DFT results

Task: estimate the GGA-PBEsol result for hexagonal BaCaNH in P6_3mc, no. 186.
Answer: harmonic average of the effective mass of holes over crystal directions 1.787 m_e

Q: What does r2SCAN+D3(BJ) give for triclinic C6H4F8N2O6 in P-1, no. 2 ((100)-plane biaxial strain: +1.6%) (remark: doubtful)?
A: The harmonic average of the effective mass of holes over crystal directions is 7.257 m_e.

Task: estimate the r2SCAN meta-GGA result for monoclinic PbGe3O8 in C2/m, no. 12 (+1.6% axial strain along [010] at fixed cross-section).
Answer: harmonic average of the effective mass of holes over crystal directions 1.461 m_e, strain energy 3.505 meV atom⁻¹ and longitudinal stress in uniaxial tension (+) or compression (−) 7.194 GPa

Q: What does GGA-PBEsol give for Li3TaO4 in Pmn21 (at 5 GPa)?
A: The harmonic average of the effective mass of holes over crystal directions is 2.056 m_e.

Task: estimate the GGA-PBEsol result for In2SiO5 in Pnma (on the lattice of Y2SiO5) (remark: doubtful).
Answer: harmonic average of the effective mass of holes over crystal directions 3.871 m_e

Task: estimate the HSE06 hybrid DFT result for tetragonal Ba2Al2O5 in P4/mmm, no. 123 (at a pressure of 5 GPa) (remark: doubtful).
Answer: harmonic average of the effective mass of holes over crystal directions 0.982 m_e

Task: estimate the GGA-PBEsol result for rhombohedral CdAl4P4Se in R3m, no. 160.
Answer: harmonic average of the effective mass of holes over crystal directions 0.426 m_e

Task: estimate the optPBE-vdW result for rhombohedral As2S2Te in R3m, no. 160.
Answer: harmonic average of the effective mass of holes over crystal directions 0.494 m_e

Task: estimate the r2SCAN meta-GGA result for monoclinic Na2GaI3 in C2/c, no. 15.
Answer: harmonic average of the effective mass of holes over crystal directions 0.644 m_e and total-energy difference E − E(ordered Immm) -0.451 meV atom⁻¹

Q: What does r2SCAN+D3(BJ) give for monoclinic C9H3Cl2NO2S in C2/c, no. 15 (at a pressure of 3 GPa) (remark: doubtful)?
A: The harmonic average of the effective mass of holes over crystal directions is 3.716 m_e.

Q: What does HSE06+D3(BJ) give for C14H18Br2N2Pd in P-1 (remark: doubtful)?
A: The harmonic average of the effective mass of holes over crystal directions is 4.136 m_e.

Q: What does v2-sregTM give for tetragonal InAlB2As4 in I-42m, no. 121?
A: The harmonic average of the effective mass of holes over crystal directions is 0.187 m_e.

Q: What does GGA-PBEsol give for trigonal Ga2AlPAs2 in P3m1, no. 156 (at a pressure of 3 GPa)?
A: The harmonic average of the effective mass of holes over crystal directions is 0.179 m_e.

Task: estimate the rVV10 result for rhombohedral ScHI2 in R3m, no. 160 (applied [1-100]–[0001] shear of +3%).
Answer: harmonic average of the effective mass of holes over crystal directions 1.088 m_e, strain energy 0.560 meV atom⁻¹ and shear component of the stress tensor 0.257 GPa

Task: estimate the GGA-PBEsol result for tetragonal Ca2HfTiO6 in P4/mbm, no. 127 (remark: doubtful).
Answer: harmonic average of the effective mass of holes over crystal directions 0.756 m_e

Q: What does r2SCAN meta-GGA give for monoclinic Zn4HgS2Te3 in Cm, no. 8?
A: The harmonic average of the effective mass of holes over crystal directions is 0.415 m_e.

Task: estimate the TASK result for orthorhombic Ge3SnS2Se2 in Pmm2, no. 25 (remark: doubtful: the gap is so narrow that the bands may be inverted).
Answer: harmonic average of the effective mass of holes over crystal directions 0.107 m_e

Q: What does HSE06 hybrid DFT give for monoclinic Li5AsO5 in C2/m, no. 12 (remark: doubtful)?
A: The harmonic average of the effective mass of holes over crystal directions is 1.995 m_e.

Q: What does GGA-PBEsol give for SrHfN2O8 in P-3?
A: The harmonic average of the effective mass of holes over crystal directions is 1.632 m_e.

Q: What does DFT-LDA give for B1 AlN?
A: The harmonic average of the effective mass of holes over crystal directions is 0.602 m_e.

Task: estimate the TM result for tetragonal Al2SSe2 in I4_1md, no. 109.
Answer: harmonic average of the effective mass of holes over crystal directions 0.523 m_e

Q: What does AM05 give for PbMgS2 in P3m1 (at 4 GPa)?
A: The harmonic average of the effective mass of holes over crystal directions is 0.586 m_e.

Q: What does r2SCAN+D3(BJ)-ATM+SOC give for triclinic C10H14O4Pt in P-1, no. 2 (at a pressure of 4 GPa) (remark: doubtful)?
A: The harmonic average of the effective mass of holes over crystal directions is 1.583 m_e.

Q: What does r2SCAN meta-GGA give for hexagonal CsBrCl2 in P6_3/mmc, no. 194 (biaxially strained by +3% in the (0001) plane, cell otherwise fixed) (remark: doubtful)?
A: The harmonic average of the effective mass of holes over crystal directions is 2.599 m_e.